DFT results

When CaMnSi₂O₆ (R-3) (ε_[11-20] = -2%, uniaxial) is calculated with HSE06, the largest spin moment on one atom is 4.471 μB, the energy relative to the unstrained cell is 1.847 meV/atom and the uniaxial stress, positive in tension is -2.317 GPa.